{"compound": "BC3Lu3", "space_group": "P4/mmm", "method": "r²SCAN+rVV10", "magnetization M [μB per atom]": 0.00}
{"compound": "HLu3Si5", "space_group": "P-62m", "method": "DFT (r2SCAN)", "magnetization M [μB per atom]": 0.00}
{"compound": "H6MgPdRa2", "space_group": "Fm-3m", "method": "DFT (r2SCAN)", "magnetization M [μB per atom]": 0.00}
{"compound": "Ag3Al8Cu", "space_group": "P4/mmm", "method": "r²SCAN+rVV10", "magnetization M [μB per atom]": 0.00}
{"compound": "K2TaNbO6", "space_group": "R3m", "method": "DFT (r2SCAN)", "magnetization M [μB per atom]": 0.00}
{"compound": "NiReRu2", "space_group": "Cmcm", "method": "DFT (r2SCAN)", "magnetization M [μB per atom]": 0.00}
{"compound": "Hg2Li2S3", "space_group": "I-4m2", "method": "hybrid DFT (HSE06)", "magnetization M [μB per atom]": 0.00}
{"compound": "AgBiTeI2", "space_group": "P3m1", "method": "vdW-DF3-opt2", "magnetization M [μB per atom]": 0.00}